{"compound": "CuPtLa2Ge4", "space_group": "Amm2", "system": "(010)-oriented surface, thickness t = 4.3 Å", "method": "N12", "N(E) within ~0.2 eV of E_F [states/eV per atom]": 0.551}
{"compound": "In4AgAu", "space_group": "P4/mmm", "system": "(101)-oriented surface, thickness t = 3.8 Å", "method": "LDA", "N(E) within ~0.2 eV of E_F [states/eV per atom]": 0.413}
{"compound": "WLuBa2O6", "space_group": "Fm-3m", "method": "HISS", "N(E) within ~0.2 eV of E_F [states/eV per atom]": 0.274}
{"compound": "RuMoWV", "space_group": "F-43m", "method": "LDA", "N(E) within ~0.2 eV of E_F [states/eV per atom]": 0.988, "average Fermi velocity [10⁵ m/s]": 3.418}
{"compound": "TaW3", "space_group": "Immm", "method": "r2SCAN+rVV10", "N(E) within ~0.2 eV of E_F [states/eV per atom]": 0.348, "average Fermi velocity [10⁵ m/s]": 7.930}
{"compound": "SrCu2Sn", "space_group": "P63/mmc", "method": "PBEsol", "N(E) within ~0.2 eV of E_F [states/eV per atom]": 0.371, "Voigt–Reuss–Hill shear modulus [GPa]": 27.98, "Hill Young's modulus E_H [GPa]": 71.81, "elastic modulus C11 [GPa]": 139.5, "elastic modulus C12 [GPa]": 62.18, "elastic modulus C13 [GPa]": 14.90}
{"compound": "Ni2As", "space_group": "Fm-3m", "system": "(111)-oriented surface, thickness t = 6.2 Å", "method": "r2SCAN+rVV10", "N(E) within ~0.2 eV of E_F [states/eV per atom]": 0.685}
{"compound": "Cr3Zn2O8", "space_group": "C2/m", "system": "(100)-oriented surface, thickness t = 14.2 Å", "method": "r2SCAN", "N(E) within ~0.2 eV of E_F [states/eV per atom]": 0.155, "spin polarization near the Fermi level [%]": 100, "highest spin moment of any atom [μB]": 1.971}